Simulation summary

- Cs2SrI3Cl [Immm, No. 71]: r²SCAN+D4 ΔEf -2.19 eV/atom
- Ba8NiPt3 [R-3m]: HSE ΔEf -0.53 eV/atom
- MgY3O [Pm-3m]: DFT-LDA ΔEf -1.41 eV/atom
- SnGe3 [P-4m2, No. 115]: WC ΔEf 0.04 eV/atom
- Al4GaP3Se3 [Pmm2, No. 25]: DFT-LDA (remark: doubtful: it includes the strain energy of another functional's geometry) ΔEf -0.67 eV/atom
- Ag2CuSbSe4 [I-42m, No. 121]: PET-MAD-S 1.6 (machine-learned potential) ΔEf -0.15 eV/atom
- SiTe2 [Ibam, No. 72]: rVV10 ΔEf 0.04 eV/atom
- W2IrNi [Pmmm, No. 47]: r²SCAN+rVV10 ΔEf -0.09 eV/atom
- LaNi3Cu2 [Cmmm, No. 65]: MACE-MPA-0 (machine-learned potential) ΔEf -0.26 eV/atom; vs observed: LaNi3Cu2 (P6/mmm): formation enthalpy -128.3 kJ/mol (298 K)
- LaLuP2 [R-3m, No. 166]: DFT-LDA (remark: doubtful: it includes the strain energy of another functional's geometry) ΔEf -1.54 eV/atom
- HfZr2NbN4 [Pmmm]: SevenNet-0 (machine-learned potential) ΔEf -1.56 eV/atom
- RuNiCu [P3m1, No. 156]: GGA-PBEsol ΔEf 0.17 eV/atom
- SrCaO2 [P4/nmm, No. 129], superlattice period 2 + 2: revTPSS ΔEf -2.86 eV/atom
- orthorhombic FeB4: r²SCAN ΔEf -0.09 eV/atom
- La2RuAg [P2_1/m, No. 11]: BEEF-vdW ΔEf -0.32 eV/atom
- NiAl2 [P-62m, No. 189]: HSE ΔEf -0.47 eV/atom